Mg3Se2S (No. 71), electrons by r2SCAN+SOC -> Seebeck coefficient α for a doping density of 1e+18/cm³ at 300 K -445 μV/K, Seebeck coefficient α for a doping density of 1e+19/cm³ at 300 K -251 μV/K, Seebeck coefficient α for a doping density of 1e+20/cm³ at 300 K -91 μV/K, Seebeck coefficient α for a doping density of 1e+21/cm³ at 300 K -23 μV/K
B2AsP (No. 115) by r2SCAN -> electronic part of the relative permittivity (εel) 9.08, ionic dielectric constant 0.08, RI 3.01, refractive index anisotropy (Δn) 0.008, sub-gap reflectivity R 0.252, electronic polarizability αe 8.80 Å³ per formula unit
Sb3AsTe6 (No. 11) by HSE06+SOC -> intrinsic S at T = 300 K (DOS scattering model) -459 μV/K, intrinsic S at T = 600 K (DOS scattering model) -245 μV/K, intrinsic S at T = 900 K (DOS scattering model) -170 μV/K
AgMnO2 (C2/m) by r2SCAN+U -> specific heat at constant volume at 298 K 0.409 J/(g K)
ruthenium sesquisilicide (No. 60), holes by r2SCAN+SOC (remark: The undoped crystal's own electrons and holes change the coefficient by 10 μV/K or more up to 10¹⁸ per cm³ at 900 K, and the second set's often at heavier doping and lower temperature too. Those values hang on the gap, and on giving electrons and holes the same relaxation time. HSE06 gives these bands a gap of 1.08 eV) -> Seebeck coefficient α for a doping density of 1e+18/cm³ at 900 K 278 μV/K, Seebeck coefficient α for a doping density of 1e+19/cm³ at 900 K 305 μV/K, Seebeck coefficient α for a doping density of 1e+20/cm³ at 900 K 144 μV/K, Seebeck coefficient α for a doping density of 1e+21/cm³ at 900 K 60 μV/K
h-ScRuSi by r2SCAN -> vibrational free energy F_vib at T = 50 K 46 meV/atom, vibrational free energy F_vib at T = 100 K 45 meV/atom, vibrational free energy F_vib at T = 200 K 34 meV/atom, vibrational free energy F_vib at T = 298 K 13 meV/atom, vibrational free energy F_vib at T = 600 K -90 meV/atom, vibrational free energy F_vib at T = 1000 K -284 meV/atom
KNaO (No. 129), electrons by HSE06+SOC -> Seebeck coefficient α for a doping density of 1e+18/cm³ at 900 K -513 μV/K, Seebeck coefficient α for a doping density of 1e+19/cm³ at 900 K -317 μV/K, Seebeck coefficient α for a doping density of 1e+20/cm³ at 900 K -139 μV/K
Hg2P3Cl (C2/c) by r2SCAN+SOC -> carrier concentration n = p in the undoped material at 900 K 1.8e+16 cm⁻³
BaZr3O4F6 (No. 225), absolute temperature 300 K by r2SCAN -> lattice component of thermal conductivity (κl) 4.0 W/mK, isotopically pure lattice thermal conductivity 4.1 W/mK, polycrystalline lattice thermal conductivity (100 nm grain size) 3.0 W/mK, lattice thermal diffusivity (D_lat) 1.4 mm²/s, constant-volume volumetric heat capacity ρc_v 2.79 MJ/(m³ K), heat-capacity-weighted anharmonic phonon linewidth as a percentage of frequency 1.7
CuFe2(AsO4)2(OH)2 (No. 2) by r2SCAN+U -> specific heat at constant volume at 298 K 0.589 J/(g K)
LaYbO3 (Pnma) by r2SCAN and HSE06 -> frequency of the most intense IR-active phonon 226 1/cm, maximum IR mode intensity 709 km/mol, total infrared intensity 4535 km/mol, ωLO,max 612 1/cm
Sr6Bi2O11 (No. 1) by r2SCAN -> upper bound on the polarization switching barrier 73.3 meV/atom, upper limit on the depth of the polar energy well 33.7 meV/atom, ideal polarisation reversal field (upper limit) 290 MV/cm, E_nonpolar − E_polar 70.0 meV/atom
Ba2VO3F (Pmmn) by r2SCAN+U -> first moment of the normalized barium partial phonon density of states 111 1/cm, first moment of the normalized vanadium partial phonon density of states 294 1/cm, first moment of the normalized oxygen partial phonon density of states 370 1/cm, first moment of the normalized fluorine partial phonon density of states 177 1/cm
Sr2NdTaO6 (No. 14) by r2SCAN -> first moment of the normalized strontium partial phonon density of states 130 1/cm, first moment of the normalized neodymium partial phonon density of states 148 1/cm, first moment of the normalized tantalum partial phonon density of states 174 1/cm, first moment of the normalized oxygen partial phonon density of states 383 1/cm
lithium orthotellurate (No. 148), absolute temperature 300 K by r2SCAN -> phononic part of the thermal conductivity for heat flow along the crystallographic a axis 4.6 W/mK, κL along b 4.6 W/mK, κL along c 3.9 W/mK
K3SiTe3 (No. 12), electrons by r2SCAN+SOC -> peak relaxation-time-normalized power factor at 300 K 6.2 ×10¹⁰ W/(m K² s), peak relaxation-time-normalized power factor at 600 K 15 ×10¹⁰ W/(m K² s), peak relaxation-time-normalized power factor at 900 K 20 ×10¹⁰ W/(m K² s)
ordered Hg0.5Zn0.5S (No. 122) by r2SCAN -> maximum longitudinal piezoelectric stress coefficient 0.48 C m⁻², largest longitudinal piezoelectric charge coefficient 7.0 pC/N, maximum shear piezoelectric charge constant 13.2 pC/N, magnitude of dh 0.0 pC/N, piezoelectric voltage constant g33 maximized over crystal orientation 52.6 mV m/N, largest squared thickness coupling factor 1.5 %
BaGa2Se4 (Cccm), holes by HSE06+SOC -> Seebeck coefficient α for a doping density of 1e+18/cm³ at 300 K 506 μV/K, Seebeck coefficient α for a doping density of 1e+19/cm³ at 300 K 315 μV/K, Seebeck coefficient α for a doping density of 1e+20/cm³ at 300 K 163 μV/K, Seebeck coefficient α for a doping density of 1e+21/cm³ at 300 K 58 μV/K
InAl2Sb3 (Cc) by r2SCAN+SOC (remark: The undoped crystal's own electrons and holes change the coefficient by 10 μV/K or more up to 10¹⁸ per cm³ at 900 K, and the second set's often at heavier doping and lower temperature too. Those values hang on the gap, and on giving electrons and holes the same relaxation time. r2SCAN usually makes a gap too narrow. HSE06 gives these bands a gap of 1.39 eV) -> 600 K conductivity-to-relaxation-time ratio (undoped) 0.00013 ×10¹⁸ per Ω m s, 900 K conductivity-to-relaxation-time ratio (undoped) 0.011 ×10¹⁸ per Ω m s
CdInAsS (No. 160), absolute temperature 600 K by r2SCAN+rVV10 -> 50% thermal conductivity accumulation frequency at 100 nm grain size 46 1/cm, 90% thermal conductivity accumulation frequency at 100 nm grain size 98 1/cm
Tl2Sr(SeO4)2 (No. 166), electrons by r2SCAN+SOC -> largest ratio of power factor to scattering time at 300 K with a thermopower of at least 100 μV/K in magnitude 4.9 ×10¹⁰ W/(m K² s), largest ratio of power factor to scattering time at 600 K with a thermopower of at least 100 μV/K in magnitude 15 ×10¹⁰ W/(m K² s)
SrMg2CrN4 (Pmn21) by r2SCAN -> electronic part of the relative permittivity (εel) 5.53, ionic dielectric constant 6.45, RI 2.35, refractive index anisotropy (Δn) 0.045, sub-gap reflectivity R 0.162, electronic polarizability αe 15.7 Å³ per formula unit
strontium gallium tantalate (No. 87) by HSE06 -> electronic part of the relative permittivity (εel) 3.99, RI 2.00, refractive index anisotropy (Δn) 0.008, sub-gap reflectivity R 0.111, electronic polarizability αe 14.6 Å³ per formula unit
strontium hydride bromide (No. 129) by r2SCAN -> E_f -1.6 eV atom⁻¹